Simulation summary

compound & case & functional & remark & result \\
\hline
thermal Rh ALD on Rh(111) (Rh(hfac)(CO)$_2$/purge/CH$_3$CH$_2$OH/purge) & doses: 10 Pa for 2 s then 100 Pa for 10 s, with 5 s purges, hfac: hexafluoroacetylacetonate & a mean-field microkinetic model on rev-vdW-DF2 (worse than guessing on published processes) & this model missed its lab check; the model has no sink for the precursor's carbon, so any that stays limits growth; no growth of Rh, with solid C favoured; that may be false, as this functional puts deposition too far uphill & net Rh gain per ALD cycle at a substrate temperature of 100 °C 0.00 atoms/nm²; net Rh gain per ALD cycle at a substrate temperature of 200 °C 0.00 atoms/nm² \\
thermal ALD of RhSi on Si-terminated MnP-type RhSi(011) (axes b < a < c) from RhCp(CO)2, then SiHCl3, then H2 & doses: 10 Pa for 2 s then 100 Pa for 10 s then 100 Pa for 10 s, with 5 s purges & a mean-field microkinetic model on optB88-vdW//rev-vdW-DF2 (worse than guessing on published processes) & this model missed its lab check; the model has no sink for the precursor's carbon, so any that stays limits growth; some by-products' volatility is assumed; no growth of RhSi; that may be false, as this functional puts deposition too far uphill; not yet steady & net Rh gain per ALD cycle at a substrate temperature of 200 °C 0.0076 atoms/nm²; net Si gain per ALD cycle at a substrate temperature of 200 °C 0.0077 atoms/nm² \\